compound & system & functional & remark & result \\
\hline
wurtzite GaN & Ge–vacancy defect pair (GeGa–VGa), charge -1, spin 1/2, about Cs symmetry, nucleus: N with 3 Ga at 1.85 to 1.86 Å, 3.49 Å from the atom with the most spin, mean of 2 alike & hybrid DFT (HSE06) & - & isotropic ¹⁴N hfcc 2.88 MHz; ¹⁴N dipolar HFCC A_dip (A∥ = A_iso + 2A_dip) 1.38 MHz; CQ(¹⁴N) -2.27 MHz; nuclear quadrupole coupling asymmetry η 0.11; Voronoi spin population of the atom 0.025 electrons; local s-channel spin population (PAW-sphere projection) 0.001 electrons \\
H2 on Cp-precovered Ru(0001) (1.3 Cp/nm²) & lateral cell area: 1.59 nm² & rev-vdW-DF2 & - & shortest H–Ru bond length between adsorbate and surface 1.72 Å; hydrogen–hydrogen bond length in the adsorbate 0.95 Å \\
interstitial H in amorphous InGaZnO4 of low density (5.53 g/cm³) & 168-atom sample no. 5 & HISS & a learned potential made the glass; the activation energy is too high, to judge by measurements & macroscopic migration barrier, highest saddle on the easiest long-range path minus deepest-site energy, q = +1 1.75 eV \\
amorphous oxide of In and Zn in the atomic ratio 1:2 & O atom (bonded to 2 In and 2 Zn; 2.80 Å from the defect) at an O vacancy holding one H (charge +1; as H on metal; the missing O was bonded to 2 In and 2 Zn; nearest metals Zn at 2.0 Å, Zn at 2.1 Å, In at 2.1 Å, In at 2.4 Å and Zn at 3.4 Å) & DFT (r2SCAN) & such values missed their lab check; a learned potential made the glass & ¹⁷O quadrupole coupling constant (C_Q) 3.48 MHz; asymmetry parameter of the nuclear quadrupole interaction 0.28 \\
β-phase Si3N4(0001) covered by 6.0 OH and 6.0 NH per nm² & reaction Ru(PhEt)(Et-chd) → Ru(PhEt)* + Et-chd (Ru(PhEt)(Et-chd) = (1-ethyl-1,4-cyclohexadiene)(ethylbenzene)ruthenium), in-plane cell area 1.50 nm², pressure of the gas 10 Pa & transition-state theory on r2SCAN+rVV10 & this method missed its lab check on sticking probabilities; a lower path may exist; from a constrained structure, not a true saddle; the slab has a lower form; with estimated vibrations & base-10 logarithm of the per-site net rate in s⁻¹ at 150 °C, assuming no competing reactions -27.6; base-10 logarithm of the per-site net rate in s⁻¹ at 250 °C, assuming no competing reactions -22.8; base-10 logarithm of the per-site net rate in s⁻¹ at 350 °C, assuming no competing reactions -19.5; base-10 logarithm of the per-site net rate in s⁻¹ at 450 °C, assuming no competing reactions -17.1 \\
electron-induced loss of a singly charged iodine cation from gas-phase SiFClI2 leaving neutral SiFClI and 2 free electrons & - & CCSD(T)//ωB97X-D3(BJ) & not checked against measurements & thermodynamic energy threshold E_thr at 0 K 13.31 eV \\
vacancy on an O site in an Mo(110)/a-SiO2/Mo(110) stack enriched by 1.8 O atoms per square nanometre & 1.7 angstrom from the electrode's outer atomic plane at interface no. 1, bonding partners 2 Mo and 1 Si, 8.9×10¹³ per square centimetre & hybrid DFT (HSE06) & one site in one model; only metastable here; includes a wider rearrangement of the stack; only its sign was checked against measurements & shift of the metal/oxide barrier for electrons (positive toward higher effective work function) 0.15 eV \\
adsorbate-free TiN(100) paired with non-crystalline Al2O3 bearing 7.2 OH per square nanometre & initial uptake of bis(cyclopentadienyl)dihydridomolybdenum after the inhibitor bis(dimethylamino)dimethylsilane (100 Pa; a full layer wherever it stays), P_prec = 10 Pa & transition-state theory on optB88-vdW//r2SCAN+rVV10 (no better than guessing on published processes) & r2SCAN+rVV10 missed its lab check on sticking probabilities; first steps on ideal surfaces, not a film's selectivity; one patch of a glass that a learned potential made; the slab has a lower form; this approach missed its lab check on selectivity; uptake on TiN(100) may be too low & lg of the uptake rate on TiN(100) relative to that on Al2O3, at 150 °C 1.6 \\